{"compound": "Nb4VSn2", "space_group": "R-3m", "system": "(0001) surface, 13.1 Å film", "method": "r2SCAN meta-GGA", "mean distance to the nearest neighbour [Å]": 2.668, "distance between the film's outermost nuclei [Å]": 11.88, "shortest distance between two atoms [Å]": 2.438}
{"compound": "CdPb₃SeTe₃", "space_group": "Amm2", "system": "(0 1 0) facet, 22.0 Å thick layer", "method": "HSE06 hybrid DFT", "remark": "doubtful: the cell's symmetry or starting geometry may have kept it from a lower structure", "mean distance to the nearest neighbour [Å]": 2.955}
{"compound": "MgCa₄Sr", "system": "thin film exposing the (110) face, around 8 Å in thickness, indices relative to the ordered structure's axes, outermost Ca exchanged for La", "method": "DFT (PBEsol)", "mean distance to the nearest neighbour [Å]": 3.462, "height between the outermost atoms [Å]": 5.818, "distance from a replaced site to the nearest atom of the rest of the film [Å]": 3.255}
{"compound": "ZnGaAsS", "space_group": "R3m", "system": "(11-20) surface, 17.6 Å film", "method": "HSE06 hybrid DFT", "mean distance to the nearest neighbour [Å]": 2.362, "distance between the film's outermost nuclei [Å]": 16.45, "shortest distance between two atoms [Å]": 2.272}
{"compound": "PdPt₂Co", "space_group": "P4/mmm", "system": "(1 1 0) facet, 3.8 Å thick layer", "method": "r2SCAN meta-GGA", "mean distance to the nearest neighbour [Å]": 2.589, "distance between the film's outermost nuclei [Å]": 1.970, "shortest distance between two atoms [Å]": 2.536}
{"compound": "Mo₂Nb₂Zr", "space_group": "Cmcm", "system": "(0 0 1) facet, 4.7 Å thick layer", "method": "r2SCAN meta-GGA", "mean distance to the nearest neighbour [Å]": 2.617, "distance between the film's outermost nuclei [Å]": 2.835, "shortest distance between two atoms [Å]": 2.536}
{"compound": "AuSr₂N", "space_group": "P2₁/m", "system": "(1 1 0) facet, 8.9 Å thick layer", "method": "DFT (PBEsol)", "mean distance to the nearest neighbour [Å]": 2.523, "distance between the film's outermost nuclei [Å]": 8.750, "shortest distance between two atoms [Å]": 2.294}
{"compound": "SnPt₂LaP", "space_group": "P4/nmm", "system": "(1 1 0) facet, 8.9 Å thick layer", "method": "r2SCAN meta-GGA", "mean distance to the nearest neighbour [Å]": 2.630, "distance between the film's outermost nuclei [Å]": 7.660, "shortest distance between two atoms [Å]": 2.340}
{"compound": "InPdPtLa", "space_group": "P-6m2", "system": "(11-20) facet, 9.2 Å thick layer", "method": "r2SCAN meta-GGA", "mean distance to the nearest neighbour [Å]": 2.802, "distance between the film's outermost nuclei [Å]": 7.102, "shortest distance between two atoms [Å]": 2.706}
{"compound": "CoI₃", "space_group": "R-3", "system": "two-dimensional structure, 2L", "method": "r²SCAN+rVV10", "mean distance to the nearest neighbour [Å]": 2.591, "height between the outermost atoms [Å]": 9.458, "mean spacing of the layers [Å]": 6.518}
{"compound": "Cr₄V₅", "space_group": "I4/mmm", "system": "(1 0 0) facet, 8.7 Å thick layer", "method": "r2SCAN meta-GGA", "mean distance to the nearest neighbour [Å]": 2.408, "distance between the film's outermost nuclei [Å]": 7.453, "shortest distance between two atoms [Å]": 2.284}
{"compound": "AuCu3-type YTl3", "space_group": "Pm-3m", "system": "(111) surface, 10.8 Å film", "method": "r2SCAN meta-GGA", "mean distance to the nearest neighbour [Å]": 3.255, "distance between the film's outermost nuclei [Å]": 8.654, "shortest distance between two atoms [Å]": 3.190}
{"compound": "ZnPd₂Ba₆", "system": "thin film exposing the (11-20) face, around 8 Å in thickness, indices relative to the ordered structure's axes, outermost Ba exchanged for Sr", "method": "DFT (PBEsol)", "mean distance to the nearest neighbour [Å]": 2.992, "height between the outermost atoms [Å]": 5.837, "distance from a replaced site to the nearest atom of the rest of the film [Å]": 2.912}
{"compound": "WTi₄", "space_group": "P2₁/m", "system": "(0 0 1) facet, 20.7 Å thick layer", "method": "r2SCAN meta-GGA", "mean distance to the nearest neighbour [Å]": 2.635, "distance between the film's outermost nuclei [Å]": 19.62, "shortest distance between two atoms [Å]": 2.513}
{"compound": "Zn₂Au₄Ce", "space_group": "I4/mmm", "system": "(1 0 0) facet, 10.4 Å thick layer", "method": "DFT (PBEsol)", "mean distance to the nearest neighbour [Å]": 2.757, "distance between the film's outermost nuclei [Å]": 9.555, "shortest distance between two atoms [Å]": 2.641}
{"compound": "Pd₃Pt₄", "space_group": "Immm", "system": "(0 1 0) facet, 5.9 Å thick layer", "method": "r2SCAN meta-GGA", "mean distance to the nearest neighbour [Å]": 2.730, "distance between the film's outermost nuclei [Å]": 3.921, "shortest distance between two atoms [Å]": 2.717}
{"compound": "AlGa₂La₄", "space_group": "R-3m", "system": "(10-11) facet, 4.4 Å thick layer", "method": "r2SCAN meta-GGA", "mean distance to the nearest neighbour [Å]": 2.991, "distance between the film's outermost nuclei [Å]": 3.626, "shortest distance between two atoms [Å]": 2.951}
{"compound": "Ga₂In₃Te₅", "space_group": "I4/mmm", "system": "(1 0 0) facet, 8.6 Å thick layer", "method": "r2SCAN meta-GGA", "mean distance to the nearest neighbour [Å]": 2.903, "distance between the film's outermost nuclei [Å]": 7.605, "shortest distance between two atoms [Å]": 2.785}
{"compound": "Ga₃Ba", "space_group": "P6₃/mmc", "system": "(10-11) facet, 10.9 Å thick layer", "method": "r2SCAN meta-GGA", "mean distance to the nearest neighbour [Å]": 2.837, "distance between the film's outermost nuclei [Å]": 9.599, "shortest distance between two atoms [Å]": 2.640}
{"compound": "SnAg₂Ba₂", "system": "thin film exposing the (010) face, around 13 Å in thickness, indices relative to the ordered structure's axes, outermost Ag exchanged for Au", "method": "DFT (PBEsol)", "mean distance to the nearest neighbour [Å]": 3.003, "height between the outermost atoms [Å]": 11.29, "distance from a replaced site to the nearest atom of the rest of the film [Å]": 2.781}
{"compound": "W₂P₃", "space_group": "C2/m", "system": "(0 0 1) facet, 7.6 Å thick layer", "method": "r2SCAN meta-GGA", "mean distance to the nearest neighbour [Å]": 2.395, "distance between the film's outermost nuclei [Å]": 5.886, "shortest distance between two atoms [Å]": 2.363}
{"compound": "MoAgLiO₄", "space_group": "I-4", "system": "(1 0 0) facet, 7.6 Å thick layer", "method": "HSE06 hybrid DFT", "mean distance to the nearest neighbour [Å]": 1.848, "distance between the film's outermost nuclei [Å]": 7.474, "shortest distance between two atoms [Å]": 1.735}
{"compound": "D011 Al₃Ni", "system": "(0 0 1) facet, 4.8 Å thick layer", "method": "r2SCAN meta-GGA", "mean distance to the nearest neighbour [Å]": 2.331, "distance between the film's outermost nuclei [Å]": 2.679, "shortest distance between two atoms [Å]": 2.258}
{"compound": "Ag2HgGeSe2Te2", "space_group": "Fmm2", "system": "(110) surface, 15.3 Å film", "method": "r2SCAN meta-GGA", "mean distance to the nearest neighbour [Å]": 2.539, "distance between the film's outermost nuclei [Å]": 16.06, "shortest distance between two atoms [Å]": 2.346}
{"compound": "Nb₂PdS₆", "space_group": "C2/m", "system": "two-dimensional structure, 2L", "method": "r²SCAN+D3(BJ)", "mean distance to the nearest neighbour [Å]": 2.398, "height between the outermost atoms [Å]": 9.470, "mean spacing of the layers [Å]": 5.848}
{"compound": "GaNb", "space_group": "I4₁/amd", "system": "(0 0 1) facet, 9.8 Å thick layer", "method": "r2SCAN meta-GGA", "mean distance to the nearest neighbour [Å]": 2.594, "distance between the film's outermost nuclei [Å]": 7.203, "shortest distance between two atoms [Å]": 2.587}
{"compound": "GaIn₂Te₂Se", "space_group": "I4mm", "system": "(1 0 0) facet, 8.4 Å thick layer", "method": "r2SCAN meta-GGA", "mean distance to the nearest neighbour [Å]": 2.741, "distance between the film's outermost nuclei [Å]": 7.612, "shortest distance between two atoms [Å]": 2.426}
{"compound": "TiGeO₄", "space_group": "C2/m", "system": "(1 0 0) facet, 14.0 Å thick layer", "method": "HSE06 hybrid DFT", "mean distance to the nearest neighbour [Å]": 1.875, "distance between the film's outermost nuclei [Å]": 12.50, "shortest distance between two atoms [Å]": 1.821}
{"compound": "VTe5", "space_group": "Cmcm", "system": "sheet, 1 layer", "method": "r²SCAN+D3(BJ)", "mean distance to the nearest neighbour [Å]": 2.773, "height between the outermost atoms [Å]": 4.963, "lattice constant a [Å]": 3.901, "lattice constant b [Å]": 13.56}
{"compound": "MnCaF₆", "space_group": "Fm-3m", "system": "(0 0 1) facet, 8.1 Å thick layer", "method": "HSE06 hybrid DFT", "mean distance to the nearest neighbour [Å]": 1.848, "distance between the film's outermost nuclei [Å]": 7.827, "shortest distance between two atoms [Å]": 1.729}
{"compound": "Ni₈Ta₅", "space_group": "R-3m", "system": "(10-11) facet, 8.1 Å thick layer", "method": "r2SCAN meta-GGA", "mean distance to the nearest neighbour [Å]": 2.434, "distance between the film's outermost nuclei [Å]": 7.468, "shortest distance between two atoms [Å]": 2.264}
{"compound": "Ag₄Au", "space_group": "I4/mmm", "system": "(1 0 1) facet, 8.5 Å thick layer", "method": "r2SCAN meta-GGA", "mean distance to the nearest neighbour [Å]": 2.819, "distance between the film's outermost nuclei [Å]": 7.744, "shortest distance between two atoms [Å]": 2.786}